LAK on r2SCAN geometries gives a Ga atom (bonded to 5 O at 1.89 to 2.00 Å) in non-crystalline InGaZnO₄ (defect-free, quenched sample 1) (remark: such values missed their lab check; a learned potential made the glass; the sign means little, as η is near 1) a gallium-71 quadrupolar coupling C_Q of 17.4 MHz.